Calculations on tetragonal Gd4Si2O7Se3 in I4_1/amd, No. 141 with r²SCAN yield a total magnetic moment per atom of 0.00 μ_B/atom.

Calculations on monoclinic Ac2(CN2)S2 in C2/m, No. 12 with r²SCAN yield an actinium electric field gradient (Vzz) of -6.17 ×10²¹ V/m², an electric field gradient asymmetry η at the actinium nucleus of 0.42, a carbon electric field gradient (Vzz) of -4.24 ×10²¹ V/m², an electric field gradient asymmetry η at the carbon nucleus of 0.01, a nitrogen electric field gradient (Vzz) of 1.21 ×10²¹ V/m² and an electric field gradient asymmetry η at the nitrogen nucleus of 0.08.

Calculations on orthorhombic TiTa2Si in Cmcm, No. 63 with r²SCAN yield an average QTAIM charge of Ti of 1.21 e, an average QTAIM charge of Ta of 0.21 e and an average QTAIM charge of Si of -1.64 e.

With r²SCAN+U, we obtain for rhombohedral Pu2BrF4 in R-3m, No. 166 a plasma frequency of 0.38 eV, a root-mean-square Fermi velocity of 0.32 ×10⁵ m/s, a ρ·λ of 128 ×10⁻¹⁶ Ω m², an ωp,min of 0.16 eV, a highest plasma frequency ωp in any direction of 0.61 eV and a ρ0λ along the best axis of 52.8 ×10⁻¹⁶ Ω m².

With r²SCAN, we obtain for V2MoRu3 in P4/mmm a wavelength of the dip in reflectivity of 440 nm and a reflectance at the local minimum of the reflection spectrum of 63 %.

Calculations on rhombohedral SrIrInSn in R3m, No. 160 with r²SCAN yield a wavelength of the dip in reflectivity of 420 nm and a reflectance at the local minimum of the reflection spectrum of 30 %.

With r²SCAN, we obtain for orthorhombic Ba4Pt3Cu in Pmm2, No. 25 a copper electric field gradient (Vzz) of -5.23 ×10²¹ V/m², an electric field gradient asymmetry η at the copper nucleus of 0.95, a size of the Cu NMR quadrupolar coupling CQ of 27.8 MHz and a highest Cu NQR frequency of 15.9 MHz.

Calculations on tetragonal Mg3Au4Al in P4/mmm, No. 123 with r²SCAN yield a NN Au–Al separation of 2.77 Å and a NN Mg–Au separation of 2.77 Å.